Formula & System & Method & Remark & Length of the new H-C bond in the product [Å] & Length of the new Mo-O bond in the product [Å] \\
\hline
β-Si$_3$N$_4$(0001) with surface group densities of 6.0 nm⁻² (OH) and 6.0 nm⁻² (NH) & reaction O-H* + Mo(C6H6)2 → O-Mo(C6H6)(C6H6·H)*, simulation cell cross-section 1.50 nm² & r2SCAN+rVV10 & the slab has a lower form & 1.09 & 2.24 \\